r2SCAN meta-GGA gives Mg₃Au₂In(101) surface [P4/mmm] (6.3 Å film) a work function of 3.94 eV.

r2SCAN meta-GGA predicts that a (110) film of MgInSnBi (about 7 Å thick (on the ordered crystal's own axes)) has a work function of 4.10 eV.

PBEsol+D3(BJ) predicts that Au₃Sb₂(101̄1) surface [P3̄m1] (9.5 Å film) has a work function of 4.36 eV.

r2SCAN meta-GGA gives the (010) surface of Sc3P2 [Pnma] (3.7 Å film) a work function of 3.14 eV.

HSE06 hybrid DFT predicts that the (11-20) surface of O3-NaTiS2 [R-3m] (3.5 Å film) has a work function of 3.65 eV.

r2SCAN meta-GGA predicts that Pu(100) surface [Fddd] (9.6 Å film) has a work function of 3.11 eV.

DFT (PBEsol) predicts that Y₄Ga₂O(100) surface [I4/mmm] (11.2 Å film) has a work function of 3.01 eV.

HSE06 hybrid DFT predicts that Ni₃Ag₃Sn₂(112̄0) surface [R3̄m] (8.7 Å film) has a work function of 4.45 eV.

DFT (PBEsol) predicts that Sc₂ZrPd(110) surface [P4/mmm] (4.6 Å film) has a work function of 3.44 eV.

r2SCAN meta-GGA gives Y₃AgZn₂(110) surface [P4/mmm] (7.5 Å film) a work function of 3.52 eV.

HISS predicts that Au₂SiTe₄(101) surface [I4̄2m] (5.2 Å film) has a work function of 5.77 eV.

DFT-LDA gives Rh₅Si₃(010) surface [Pbam] (10.1 Å film) a work function of 4.44 eV.

DFT (PBEsol) predicts that the (110) surface of AuSn4 [I41/a] (8.8 Å film) has a work function of 4.12 eV.

DFT (PBEsol) gives CoNi₂Au₃Sn₆(100) surface [C2/m] (6.3 Å film) a work function of 4.58 eV.

r2SCAN meta-GGA predicts that ZrV₂B₂(100) surface [I4/mmm] (6.8 Å film) has a work function of 4.18 eV.

TASK predicts that a (101̄0)-oriented film of Mg₃Y₃Ir₂Au (about 13 Å thick (on the ordered crystal's own axes), with Sc for the outermost Y) has a work function of 2.75 eV.

DFT (PBEsol) predicts that the (11-20) surface of Co3AgCu2 [P3m1] (5.1 Å film) has a work function of 4.46 eV.

r2SCAN+SOC predicts that the (110) surface of Hf2MoRu [P4/mmm] (4.6 Å film) has a work function of 3.93 eV.

DFT (PBEsol) predicts that MnAuAg(110) surface [I4mm] (11.7 Å film) has a work function of 4.71 eV.

DFT (PBEsol) gives the (100) surface of Cs2OsCl5Br [I4mm] (14.6 Å film) a work function of 5.20 eV.

DFT (PBEsol) gives the (001) surface of AuAsTe [C2/m] (13.1 Å film) a work function of 4.54 eV.

HSE06 hybrid DFT predicts that La₂PdZn(100) surface [P2₁/m] (11.1 Å film) has a work function of 2.69 eV.

SG4 predicts that L12 Pt₃In(311) surface (7.2 Å film) has a work function of 4.82 eV.

r2SCAN+rVV10 predicts that RhNi₃Si₂(010) surface [Pmc2₁] (6.9 Å film) has a work function of 4.74 eV.